| formula | space group | case | functional | volume [Å³ per atom] |
|---|---|---|---|---|
| Ba<sub>2</sub>HfGeO<sub>6</sub> | P4/mmm | - | GGA-PBEsol | 13 |
| Ba<sub>3</sub>Ti<sub>2</sub>O<sub>7</sub> | Imm2 | (010) in-plane biaxial strain of -2% | GGA-PBEsol | 14 |
| Ge<sub>6</sub>SnSi<sub>3</sub>C<sub>6</sub> | Pm | (001) in-plane biaxial strain of +2% | HSE06 hybrid DFT | 14 |
| Co<sub>2</sub>Cu<sub>2</sub>Ni | P-1 | P-1-ordered, unlike-pair fraction 50% | MACE-MPA-0 (machine-learned potential) | 11 |